Computed values

Within r²SCAN-D4//ωB97X-D3(BJ), the gas-phase dissociation SiBr(OMe)3 → SiBr(OMe)2 + OCH3 (remark: not checked against measurements) is found to have a 0 K bond dissociation energy of 4.81 eV.
The band of the bend of OH bonded to two Hf (mixed with the Hf-O stretch of OH bonded to two Hf; the 4th highest in wavenumber of 5 such; one mode per cell) at the reacting site after the step O-H* + HfCl4 → O-HfCl3* + HCl on hydroxylated m-HfO2(-111) (2.3 terminal OH and 2.3 μ-OH per nm²) (1.3 nm² cell) was studied in r²SCAN+rVV10 (remark: such values missed their lab check in r2SCAN+rVV10; the product may have lower forms; less sure, as it couples to atoms that were held), where its harmonic vibrational wavenumber ν̃ equals 606 cm^-1.
the gas-phase dissociative ionization e⁻ + Sb(SH)2 → Sb(SH) + SH⁺ + 2 e⁻ was studied in CCSD(T)//ωB97X-D3(BJ) (remark: not checked against measurements), where its 0 K thermochemical threshold energy equals 12.72 eV.
Within HSE06, migration of the C_O–V_O pair in alpha-aluminum oxide (R-3c, #167) (path: the lowest for long-range travel, charge 0) (remark: a rival form or path lies close; not checked against measurements) is found to have a lowest principal value of the elastic dipole difference, saddle point minus orientation-averaged ground state (positive = expansive) of -15.6 eV, an intermediate principal component of the activation elastic dipole, saddle point minus orientation-averaged ground state (positive if it expands the crystal) of 8.8 eV and a max. principal value of the migration dipole tensor, transition state minus orientational average of the ground state (> 0 for expansion) of 27.7 eV.
Within rev-vdW-DF2//r²SCAN+rVV10, the reaction TaCl5 → TaCl4* + Cl* at a full inhibitor layer of (dimethylamino)trimethylsilane (bound by SiMe3(NMe2) → SiC5H14N* + ½ H2; 2.0 per nm²), less one molecule per cell, on Mo (110), bare (1.54 nm² cell) (remark: not checked against measurements) is found to have an ETS − E(separated reactants) of -4.47 eV, an activation barrier from the adsorbed state of 0.01 eV and a ΔE, separated reactants → adsorbed products of -4.52 eV.
Al_i in 2H-tungsten disulfide was studied in DD-RSH-CAM (remark: a lower state may be missing; this method missed its lab check on levels), where its zero-phonon line for electron capture in charge state +2 equals 1.28 eV, its E_rel (e⁻ capture at q = +2) equals 0.04 eV, its vertical emission energy for radiative electron capture by the +2 state equals 1.24 eV and its emission FWHM at room temperature for electron capture in charge state +2 equals 0.11 eV.
The reaction O-H* + InCp → O-In* + CpH (InCp = (cyclopentadienyl)indium) on a-SiO2 with an OH site density of 4.1 sites/nm² (1.45 nm² cell, gas at 10 Pa) was studied in transition-state theory on HSE06-D3(BJ)//r²SCAN+rVV10 (remark: r2SCAN+rVV10 missed its lab check on sticking probabilities; one patch of a glass that a learned potential made; the adsorbed and transition states count from slightly different forms of the surface; the slab has a lower form), where its kB T² d ln k/dT for the reaction from the adsorbed state at 250 °C equals 0.75 eV and its common logarithm of the forward reaction rate coefficient (per second, from the adsorbed state) at 250 °C equals 5.7.
CO on tetragonal WSi2(112) with Si termination was studied in detailed balance with unit sticking on rev-vdW-DF2 (remark: this method missed its lab check on binding energies), where its log10 k_des (s⁻¹) at 200 °C equals 7.6, its log10 k_des (s⁻¹) at 300 °C equals 9.1 and its log10 k_des (s⁻¹) at 400 °C equals 10.0.